DFT results

Ba2InGaN (space group P21/m) by r2SCAN+rVV10 -> bulk modulus 37 GPa
Sm2Co15Ga2 (space group R-3m) by DFT (r2SCAN) -> bulk modulus 157 GPa